First-principles data

| compound | system | theory | remark | result |
|---|---|---|---|---|
| amorphous In-Ga-Zn-O (In:Ga:Zn = 3:2:1) | O atom (of a hydroxyl; neighbours In at 2.12 Å (which has 6 O), In at 2.26 Å (6 O); H at 0.976 Å; 0.98 Å from the defect) at interstitial H (charge +1; as a hydroxyl; nearest metals Ga at 2.5 Å, In at 2.6 Å, In at 2.7 Å, In at 2.8 Å and In at 2.8 Å), 1 eV broadening, energy scale calibrated to ZnO's measured peak | r2SCAN with half a core hole | not checked against measurements; a learned potential made the glass | O K-edge σ_abs at peak 1 of 3 0.94 Mb; O K-edge XAS intensity at the top of peak 2 of 3 (as a cross section) 1.23 Mb; O K-edge absorption cross section at the 3rd of 3 peaks 0.49 Mb |
| low-density amorphous structure of InGaZnO4 at 4.75 grams per cubic centimetre | O atom (neighbours Ga at 1.86 Å (which has 4 O), In at 2.09 Å (5 O), In at 2.21 Å (6 O)), defect-free, quenched sample 8, 1 eV broadening, energy scale calibrated to ZnO's measured peak | LAK with a full core hole on r2SCAN geometries | not checked against measurements; a learned potential made the glass | O K-edge σ_abs at peak 1 of 2 0.90 Mb; O K-edge XAS intensity at the top of peak 2 of 2 (as a cross section) 0.90 Mb |
| indium gallium oxide (amorphous, 1 In per 5 Ga) | O atom (neighbours Ga at 1.86 Å (which has 4 O), Ga at 1.86 Å (4 O), In at 2.13 Å (5 O)), defect-free, quenched sample 3, 1 eV broadening, energy scale calibrated to ZnO's measured peak | r2SCAN with half a core hole | not checked against measurements; a learned potential made the glass | O K-edge σ_abs at peak 1 of 2 1.38 Mb; O K-edge XAS intensity at the top of peak 2 of 2 (as a cross section) 0.79 Mb |
| amorphous In-Ga-Zn-O (In:Ga:Zn = 1:4:1) | O atom (neighbours Ga at 1.87 Å (which has 4 O), Ga at 1.92 Å (4 O), Ga at 2.12 Å (5 O); 3.95 Å from the defect) at an O vacancy (charge +2; the missing O was bonded to 1 In and 2 Ga; nearest metals Ga at 2.4 Å, In at 2.5 Å, Ga at 2.9 Å, Ga at 2.9 Å and Ga at 3.3 Å), 1 eV broadening, energy scale calibrated to ZnO's measured peak | r2SCAN with half a core hole | not checked against measurements; a learned potential made the glass | O K-edge σ_abs at peak 1 of 3 1.13 Mb; O K-edge XAS intensity at the top of peak 2 of 3 (as a cross section) 0.88 Mb; O K-edge absorption cross section at the 3rd of 3 peaks 0.93 Mb |
| amorphous In-Ga-Zn-O (In:Ga:Zn = 2:1:3) | O atom (neighbours In at 2.05 Å (which has 5 O), Zn at 2.16 Å (5 O), In at 2.28 Å (6 O), In at 2.29 Å (6 O)), defect-free, quenched sample 6, 1 eV broadening, energy scale calibrated to ZnO's measured peak | r2SCAN with a full core hole | not checked against measurements; a learned potential made the glass | O K-edge σ_abs at peak 1 of 2 0.99 Mb; O K-edge XAS intensity at the top of peak 2 of 2 (as a cross section) 0.82 Mb |